Calculated properties

According to rev-vdW-DF2, the band of the Si-O stretch of OH bonded to Hf and Si (one mode per cell) at the reacting site before the step O-H* + O-HfI3* → (O)2HfI2* + HI (earlier: HfI4 binds at O-H and loses I as HI) on amorphous SiO2 with 4.1 OH per nm² (1.5 nm² cell) (remark: one small patch, and a learned potential made the glass) has a ⟨d⟩ of the stretching bonds of 1.669 angstrom.